{"compound": "trigonal Ag-In compound Ag2In3", "space_group": "#164", "method": "PBEsol+SOC", "calculated band gap [eV]": 0.00}
{"compound": "tetragonal CsPo4Rb2Ta", "space_group": "#121", "method": "DFT-HSE06", "calculated band gap [eV]": 1.75}
{"compound": "orthorhombic KLi2Sb (potassium lithium antimonide)", "space_group": "#38", "method": "DFT-HSE06", "calculated band gap [eV]": 1.19}
{"compound": "La5YAu4Ga2", "space_group": "I4mm", "method": "HSEsol", "calculated band gap [eV]": 0.00}